Calculated properties

α-cristobalite SiO2(101) surface with 4.9 single silanol groups per nm², band of the Si-O stretch of O bonded to Si and Y (the higher in wavenumber of 2 such; one mode per cell) at the reacting site after the step Y-O-H* + HfCl4 → Y-O-HfCl3* + HCl (earlier: YCp3 binds at O-H and loses Cp as CpH, then H2O replaces the grafted group's Cp with OH, releasing CpH (twice)), cell covering 1.6 square nanometres
functional: DFT-PBEsol
remark: not checked against measurements; another conformer than in r2SCAN+rVV10; one OH had gained or lost an atom beforehand, which the equation doesn't show; the product may have lower forms; rough, from few k-points
IIR per cell (in-plane, x + y): 200 km/mol